Calculated properties

- Mo₆InS₈ Chevrel phase: r2SCAN B0 71 GPa